Calculated properties

Compound, Space group, Method, ΔHf [eV atom⁻¹]
K3Tl2NpS6, C2/m, r²SCAN+rVV10, -1.1